Simulation summary

DFT (r2SCAN) predicts that Al$_2$GaNi$_5$ [Cmmm] has a bulk modulus B$_0$ of 189 GPa.
r2SCAN+rVV10 shifted to the HSE06 gap predicts that KRbGeI$_4$ [I4mm] has a refractive index for 589 nm light polarised normal to the c axis of 3.08 and a refractive index n$_c$ at 589 nm of 2.29.
r2SCAN+U+rVV10 shifted to the HSE06 gap predicts that C$_4$H$_8$CoO$_7$ [P$\bar{1}$] has a direct-transition absorption onset at α = 1 × 10⁴ cm⁻¹ of 3.64 eV, a calculated onset–gap separation (E$_{onset}$ − E$_{gap}$) of 0.05 eV, a direct-transition absorption onset at α = 10 × 10⁴ cm⁻¹ of 4.70 eV, a direct-transition absorption coefficient α(589 nm) of 0.00 per μm and a theoretical maximum power conversion efficiency of a 0.5 μm thick solar cell from direct absorption of 0.6 %.
DFT (r2SCAN) predicts that ordered Ta$_{0.5}$Nb$_{0.5}$ [P2$_1$/m] has an unscreened plasma energy of the conduction electrons of 7.50 eV, a smallest principal value of unscreened ħω_p of 7.03 eV, a lowest plasmon energy of 10.01 eV, a localised surface plasmon Q factor (−ε$_1$/ε$_2$) for 633 nm light of 0.27, an absorptance averaged over the solar spectrum in the opaque limit of 31 % and a visible transmittance T$_{vis}$ at a film thickness of 10 nm of 32 %.